Formula  System  Functional  Remark  Result
an isolated pair of neutral W atoms  lowest electronic state found, relative to the separate atoms  scalar-relativistic r²SCAN  not checked against measurements; lacks spin-orbit coupling, which matters here  interaction energy (1.1 Å apart) 155.8 eV; interaction energy (1.2 Å apart) 91.70 eV; interaction energy (1.3 Å apart) 52.72 eV; interaction energy (1.4 Å apart) 28.86 eV; interaction energy (1.5 Å apart) 14.39 eV; interaction energy (1.6 Å apart) 5.811 eV
Ni + As system (two neutral atoms in free space)  lowest state found, referenced to the free atoms  scalar-relativistic Hartree-Fock  not checked against measurements  interaction energy (0.25 Å apart) 9522.9 eV; interaction energy (0.3 Å apart) 6247.6 eV; interaction energy (0.35 Å apart) 4194.7 eV; interaction energy (0.4 Å apart) 2834.7 eV; interaction energy (0.45 Å apart) 1986.9 eV; interaction energy (0.5 Å apart) 1443.5 eV